Simulation summary

Compound, Symmetry, Case, Functional, Remark, Result
FeNi₂, #189, "(101̄0) surface plane, 5.9 Å film", HSE12, "doubtful: the cells may be in different spin or electronic states, so their differences needn't come from the stated change", density of electronic states g(E) within roughly 0.2 eV on either side of the Fermi level 0.213 states/eV per atom; spin polarization near EF 17.33 %; highest spin moment of any atom 3.340 Bohr magnetons
Pt2AgB, R3m, "(11-20) surface, 7.6 Å film", HSE06, -, density of electronic states g(E) within roughly 0.2 eV on either side of the Fermi level 0.295 states/eV per atom
HfAuIn, I4/mmm, "(110) surface, 4.8 Å film", r2SCAN, -, density of electronic states g(E) within roughly 0.2 eV on either side of the Fermi level 0.809 states/eV per atom
Mg4IrPtAl2, P-6m2, -, r2SCAN, -, density of electronic states g(E) within roughly 0.2 eV on either side of the Fermi level 0.415 states/eV per atom